Calculated properties

With r2SCAN+rVV10, we obtain for Au (110) covered by Nb₃Ge (110) a work of separation W_sep of 4.25 J/m², a shortest interatomic distance across the interface of 2.71 Å and a work function difference (Nb₃Ge minus Au) of -1.32 eV.
Calculations on a ScAs (100) contact to TiP₂S₆ (100) with r2SCAN+rVV10 with HSE06 band edges (remark: this method failed a lab check: a barrier's change between two metals on one substrate) yield an n-type Schottky barrier height of 0.497 eV and a p-type Schottky barrier height of 1.83 eV.
Calculations on Cu2GaAlS4 [I-4] with r²SCAN yield a ΔHf of -0.84 eV atom⁻¹.
With r2SCAN+rVV10 with HSE06 band edges, we obtain for an InSe/PbI₂ van der Waals heterostructure (remark: this method failed a lab check: barrier for holes) a valence band offset of PbI₂ with respect to InSe of -0.338 eV.